First-principles data

Task: estimate the DFT (r2SCAN) result for a Ge4Pd4Tm3(1 1 0) slab in No. 71.
Answer: surface energy 1.46 J/m²

Task: estimate the DFT (r2SCAN) result for Gd3NOSe2 in No. 12.
Answer: volume 21.4 Å³ per atom

Q: What does DFT (r2SCAN) give for CGaTi3 in No. 63?
A: The bulk modulus is 157 GPa.

Q: What does DFT (r2SCAN) give for Cd2ZnSe3 in Cc?
A: The net magnetic moment is 0.00 μB per atom.

Task: estimate the DFT (r2SCAN) result for a S2Sc4Se(10-17) slab in No. 166.
Answer: adsorption energy of whole NH3 in r2SCAN -1.00 eV

Q: What does DFT (r2SCAN) give for an Au4Cu3Pd(1 0 2) slab in No. 123?
A: The work function is 4.85 eV.

Q: What does DFT (r2SCAN) give for F3TlZn in No. 221?
A: The formation energy is -2.35 eV per atom.

Task: estimate the DFT (r2SCAN) result for He_i in AgO3Ta in No. 167.
Answer: change of the cell's net moment with one He atom added 0.00 μB